Computed values

We ran r2SCAN + SOC on K2AsBr5 (space group No. 107) and found that its magnitude of the valence-band spin splitting is 56 meV, its valence-band spin-splitting coefficient α is 0.35 eV Å, its CB spin splitting is 0.00 meV and its coefficient α of the linear-in-k spin splitting in the conduction band is 0.10 eV Å.
We ran r2SCAN + SOC on AuAlTe2 (space group Cc) and found that its magnitude of the valence-band spin splitting is 8 meV, its valence-band spin-splitting coefficient α is 0.20 eV Å, its CB spin splitting is 0.00 meV and its coefficient α of the linear-in-k spin splitting in the conduction band is 0.11 eV Å.
When RbLu(NH2)4 (space group C2/c) is calculated with r2SCAN + SOC, the magnitude of the valence-band spin splitting is 0.00 meV, the valence-band spin-splitting coefficient α is 0.00 eV Å, the CB spin splitting is 0.00 meV and the coefficient α of the linear-in-k spin splitting in the conduction band is 0.00 eV Å.
We ran r2SCAN + SOC on SrLaAuTeSe2 (space group Cmcm) and found that its magnitude of the valence-band spin splitting is 0.00 meV, its valence-band spin-splitting coefficient α is 0.00 eV Å, its CB spin splitting is 0.00 meV and its coefficient α of the linear-in-k spin splitting in the conduction band is 0.00 eV Å.
We ran r2SCAN + SOC on Ac2BiH3 (space group No. 12) and found that its magnitude of the valence-band spin splitting is 0.00 meV, its valence-band spin-splitting coefficient α is 0.00 eV Å, its CB spin splitting is 0.00 meV and its coefficient α of the linear-in-k spin splitting in the conduction band is 0.00 eV Å.
When Cs2PdI2Cl4 (space group No. 139) is calculated with r2SCAN + SOC, the magnitude of the valence-band spin splitting is 0.00 meV, the valence-band spin-splitting coefficient α is 0.00 eV Å, the CB spin splitting is 0.00 meV and the coefficient α of the linear-in-k spin splitting in the conduction band is 0.00 eV Å.
When Zn2Sn3O8 (space group No. 12) is calculated with r2SCAN + SOC, the magnitude of the valence-band spin splitting is 0.00 meV, the valence-band spin-splitting coefficient α is 0.00 eV Å, the CB spin splitting is 0.00 meV and the coefficient α of the linear-in-k spin splitting in the conduction band is 0.00 eV Å.
We ran r2SCAN + SOC on C2O2Cl2 (space group No. 61) and found that its magnitude of the valence-band spin splitting is 0.00 meV, its valence-band spin-splitting coefficient α is 0.00 eV Å, its CB spin splitting is 0.00 meV and its coefficient α of the linear-in-k spin splitting in the conduction band is 0.00 eV Å.
We ran r2SCAN + SOC on Bi5O7Br (space group Cmce) and found that its magnitude of the valence-band spin splitting is 0.00 meV, its valence-band spin-splitting coefficient α is 0.00 eV Å, its CB spin splitting is 0.00 meV and its coefficient α of the linear-in-k spin splitting in the conduction band is 0.00 eV Å.
We ran r2SCAN + SOC on RbK3Au2Bi2 (space group No. 6) and found that its magnitude of the valence-band spin splitting is 56 meV, its CB spin splitting is 23 meV and its coefficient α of the linear-in-k spin splitting in the conduction band is 0.59 eV Å.
When Rb2(N3)Br (space group No. 127) is calculated with r2SCAN + SOC, the magnitude of the valence-band spin splitting is 0.00 meV, the valence-band spin-splitting coefficient α is 0.00 eV Å, the CB spin splitting is 0.00 meV and the coefficient α of the linear-in-k spin splitting in the conduction band is 0.00 eV Å.
When Sr5Bi2Te2S6 (space group P-3m1) is calculated with r2SCAN + SOC, the magnitude of the valence-band spin splitting is 0.00 meV, the valence-band spin-splitting coefficient α is 0.00 eV Å, the CB spin splitting is 0.00 meV and the coefficient α of the linear-in-k spin splitting in the conduction band is 0.00 eV Å.